Task: estimate the r²SCAN result for the Si-Nb pair (Si_Hf–Nb_Hf) in monoclinic HfO2 in P21/c (net spin 1 μB at charge -2 and 2 μB at charge -3) (remark: may be a broken-symmetry spin state; the pair isn't bound at some charges; from an extrapolated curve; such values missed their lab check).
Answer: relaxation energy in charge state -3, from the equilibrium geometry of charge state -2 0.83 eV and mean number of phonons emitted (Huang–Rhys factor) on relaxing in charge state -3 from the charge -2 geometry 17

Task: estimate the DD-r2SCAN result for the H-vacancy pair (H_i–V_Ga) in GaAs (net spin 2 μB at charge 0 and 1 μB at charge -1) (remark: the spin is unsure; from an extrapolated curve; such values missed their lab check).
Answer: relaxation energy in charge state 0, from the equilibrium geometry of charge state -1 0.12 eV and mean number of phonons emitted (Huang–Rhys factor) on relaxing in charge state 0 from the charge -1 geometry 11